| crystal | space group | functional | remark | result |
|---|---|---|---|---|
| Sc3OsC4 | Immm | r2SCAN | not checked against measurements; the lattice has imaginary phonons at 295 K in one or more functionals | percentage Sc s character of the projected density of states at the Fermi level 1 %; Sc p-orbital share of the PDOS at E_F 1 %; percentage Sc d character of the projected density of states at the Fermi level 33 %; percentage Os s character of the projected density of states at the Fermi level 1 %; Os p-orbital share of the PDOS at E_F 1 %; percentage Os d character of the projected density of states at the Fermi level 26 % |
| hexagonal ZrPtGa | #189 | r2SCAN | not checked against measurements; the lattice has imaginary phonons at 295 K in one or more functionals | percentage Zr s character of the projected density of states at the Fermi level 3 %; Zr p-orbital share of the PDOS at E_F 3 %; percentage Zr d character of the projected density of states at the Fermi level 53 %; percentage Pt s character of the projected density of states at the Fermi level 1 %; Pt p-orbital share of the PDOS at E_F 4 %; percentage Pt d character of the projected density of states at the Fermi level 16 % |